{"compound": "Ti2CoCu", "space_group": "P4mm, tetragonal", "system": "neutral titanium vacancy (site 3 of 6), 48-atom simulation cell", "method": "GAM", "density of states within about 0.4 eV of the Fermi energy [states/eV per atom]": 1.000, "spin polarisation near the Fermi level [%]": -13.79, "total spin magnetic moment of the cell [Bohr magnetons]": 9.662, "max. atomic spin moment ms [Bohr magnetons]": 1.318}
{"compound": "Zr3Ti3Au2", "space_group": "Pmm2", "system": "neutral Au vacancy (site 1 of 2), 32-atom cell", "method": "DFT-r2SCAN", "density of states within about 0.4 eV of the Fermi energy [states/eV per atom]": 1.063}
{"compound": "Y3GaN", "space_group": "Pm-3m, cubic", "system": "neutral yttrium vacancy, 40-atom simulation cell", "method": "DFT-r2SCAN", "density of states within about 0.4 eV of the Fermi energy [states/eV per atom]": 0.349}
{"compound": "HfPdCu", "space_group": "P4/nmm, tetragonal", "system": "neutral copper vacancy, 24-atom simulation cell", "method": "DFT-r2SCAN", "density of states within about 0.4 eV of the Fermi energy [states/eV per atom]": 0.350}
{"compound": "Ag11AuSn4", "space_group": "Pm, monoclinic", "system": "two solute atoms near each other", "method": "DFT-r2SCAN", "remark": "doubtful", "density of states within about 0.4 eV of the Fermi energy [states/eV per atom]": 0.275}
{"compound": "NbSe2", "space_group": "P63/mmc", "system": "Al substituting for Nb (site 1 of 2), 1 in 12", "method": "r2SCAN+rVV10+SOC", "density of states within about 0.4 eV of the Fermi energy [states/eV per atom]": 0.579}
{"compound": "CaNiAgGe", "space_group": "P4/nmm, tetragonal", "method": "GAM", "density of states within about 0.4 eV of the Fermi energy [states/eV per atom]": 0.611}
{"compound": "LaSc2O4", "space_group": "I4_1/amd, tetragonal", "system": "lutetium substituting for scandium, 1 in every 8 substituted", "method": "DFT-r2SCAN", "density of states within about 0.4 eV of the Fermi energy [states/eV per atom]": 0.393}
{"compound": "ZrRhGa", "space_group": "P-62m, hexagonal", "method": "DFT-PBEsol", "remark": "doubtful: the cell's symmetry or starting geometry may have kept it from a lower structure", "density of states within about 0.4 eV of the Fermi energy [states/eV per atom]": 0.577}
{"compound": "TaRu5Al4", "space_group": "P-1, triclinic", "system": "neutral aluminum vacancy (site 1 of 2), 30-atom simulation cell", "method": "DFT-HSE06", "density of states within about 0.4 eV of the Fermi energy [states/eV per atom]": 0.521}
{"compound": "MgScPt4Si2", "space_group": "Amm2, orthorhombic", "system": "neutral antisite magnesium on the silicon sublattice (9-fold site), 24-atom simulation cell", "method": "TM", "density of states within about 0.4 eV of the Fermi energy [states/eV per atom]": 0.331}
{"compound": "Au7Zn2Ga2", "space_group": "Imm2, orthorhombic", "method": "DFT-r2SCAN", "density of states within about 0.4 eV of the Fermi energy [states/eV per atom]": 0.268}
{"compound": "SrMg5Zn2", "space_group": "Immm", "system": "neutral Zn vacancy, 24-atom cell", "method": "DFT-HSE06", "density of states within about 0.4 eV of the Fermi energy [states/eV per atom]": 0.420}
{"compound": "Ba2MgSbO6", "space_group": "Fm-3m, cubic", "system": "neutral oxygen interstitial, 30-atom simulation cell", "method": "DFT-PBEsol", "density of states within about 0.4 eV of the Fermi energy [states/eV per atom]": 0.558}
{"compound": "Al4NAs3", "space_group": "C2, monoclinic", "system": "neutral aluminum interstitial, 48-atom simulation cell", "method": "DFT-HSE06", "density of states within about 0.4 eV of the Fermi energy [states/eV per atom]": 0.059}
{"compound": "ordered Hf0.5Zr0.5Ge", "space_group": "R-3m, rhombohedral", "method": "DFT-r2SCAN", "density of states within about 0.4 eV of the Fermi energy [states/eV per atom]": 0.222}
{"compound": "CaPd4P2", "space_group": "P4_2/mnm, tetragonal", "method": "DFT-PBEsol", "density of states within about 0.4 eV of the Fermi energy [states/eV per atom]": 0.503, "GH [GPa]": 43.87, "aggregate Young's modulus Y (VRH) [GPa]": 120.2, "elastic modulus C11 [GPa]": 194.3, "elastic modulus C12 [GPa]": 122.2, "elastic modulus C13 [GPa]": 138.2}
{"compound": "CoPt3", "space_group": "Pm-3m", "system": "Hf substituting for Co, 1 in 8", "method": "DFT-r2SCAN", "density of states within about 0.4 eV of the Fermi energy [states/eV per atom]": 0.772, "spin polarisation near the Fermi level [%]": -12.31, "total spin magnetic moment of the cell [Bohr magnetons]": 20.46, "max. atomic spin moment ms [Bohr magnetons]": 2.315}
{"compound": "As2Te5", "space_group": "C2/m, monoclinic", "system": "neutral antisite arsenic on the tellurium sublattice (2-fold site), 35-atom simulation cell", "method": "rVV10", "density of states within about 0.4 eV of the Fermi energy [states/eV per atom]": 0.282}
{"compound": "YB4", "space_group": "P4/mbm", "system": "Cd substituting for Y, 1 in 8", "method": "HSEsol", "density of states within about 0.4 eV of the Fermi energy [states/eV per atom]": 0.103}
{"compound": "LiCaSi2", "space_group": "Pnma, orthorhombic", "system": "magnesium substituting for lithium, with 25% magnesium", "method": "DFT-r2SCAN", "density of states within about 0.4 eV of the Fermi energy [states/eV per atom]": 0.234}
{"compound": "Mg3Y3PtCuAl", "space_group": "P3, trigonal", "system": "neutral yttrium interstitial, 27-atom simulation cell", "method": "HISS", "density of states within about 0.4 eV of the Fermi energy [states/eV per atom]": 0.450}
{"compound": "PdNi2Sn", "space_group": "P4/mmm, tetragonal", "system": "indium substituting for tin, with 25% indium", "method": "DFT-HSE06", "density of states within about 0.4 eV of the Fermi energy [states/eV per atom]": 0.558}
{"compound": "YNi11Si", "space_group": "C2/m", "method": "DFT-HSE06", "density of states within about 0.4 eV of the Fermi energy [states/eV per atom]": 0.281, "spin polarisation near the Fermi level [%]": -4.71, "max. atomic spin moment ms [Bohr magnetons]": 1.026}